{"compound": "BaZn2InSn", "space_group": "P4/nmm", "method": "v2-sregTM", "calculated band gap [eV]": 0.00}